Computed values

crystal; symmetry; system; functional; remark; result
InGa2N2Sb; P3m1; -; DFT-HSE06; -; average DOS within approximately ±0.2 eV of the Fermi level 0.136 states/eV per atom
CaNi4Ga3; R-3m; -; DFT-PBEsol; -; average DOS within approximately ±0.2 eV of the Fermi level 0.548 states/eV per atom
Mn2C; I4/mcm; -; DFT (LDA); -; "average DOS within approximately ±0.2 eV of the Fermi level 1.235 states/eV per atom; spin polarization near EF 4.16 %; maximum spin magnetic moment on a single atom 0.429 μB"
NiAgCu5; R3m; biaxially strained by +2% in the (0001) plane; rVV10; -; average DOS within approximately ±0.2 eV of the Fermi level 0.446 states/eV per atom
V3Ta5; P4/mmm; biaxially strained by +1% in the (001) plane; OFR2; -; average DOS within approximately ±0.2 eV of the Fermi level 1.659 states/eV per atom
CoNiMn2; P-6m2; on the lattice of CoNiPt2; r2SCAN+rVV10; -; "average DOS within approximately ±0.2 eV of the Fermi level 0.840 states/eV per atom; spin polarization near EF -61.31 %; maximum spin magnetic moment on a single atom 3.846 μB"
LaIrSbO6; P312; biaxially strained by -3% in the (0001) plane; vdW-DF2; -; "average DOS within approximately ±0.2 eV of the Fermi level 0.574 states/eV per atom; spin polarization near EF -83.36 %; maximum spin magnetic moment on a single atom 0.589 μB"
Sn2PbSi5; Cmm2; -; LAK; -; average DOS within approximately ±0.2 eV of the Fermi level 0.024 states/eV per atom
AuPTe; Cm; uniaxial [010] strain of +2.4%; DFT-PBEsol; doubtful: the k-mesh, or the interpolation on it, may be too coarse; average DOS within approximately ±0.2 eV of the Fermi level 0.301 states/eV per atom
Sc2NiAlO6; R3; -; mBEEF; -; "average DOS within approximately ±0.2 eV of the Fermi level 0.407 states/eV per atom; spin polarization near EF 100 %; maximum spin magnetic moment on a single atom 0.995 μB"
Ru6CoCu; Pm-3; at the lattice parameters of Ru6CoAg; GAM; -; "average DOS within approximately ±0.2 eV of the Fermi level 1.410 states/eV per atom; spin polarization near EF 5.75 %; maximum spin magnetic moment on a single atom 1.979 μB"
IrHgS4; P2/m; -; vdW-DF-cx; -; average DOS within approximately ±0.2 eV of the Fermi level 0.452 states/eV per atom
In3AlSb4; R-3m; -; DFT-r2SCAN; -; average DOS within approximately ±0.2 eV of the Fermi level 0.570 states/eV per atom
U2Zr; P6/mmm; -; HSE03; -; "average DOS within approximately ±0.2 eV of the Fermi level 1.290 states/eV per atom; Fermi velocity averaged over the Fermi surface 2.776 10⁵ m/s"
Ag2CuIn; P3m1; at 4 GPa; WC; doubtful; average DOS within approximately ±0.2 eV of the Fermi level 0.260 states/eV per atom
BaLaRu2O6; P4/mmm; -; DFT-PBEsol; -; "average DOS within approximately ±0.2 eV of the Fermi level 0.669 states/eV per atom; spin polarization near EF -12.53 %; maximum spin magnetic moment on a single atom 0.682 μB"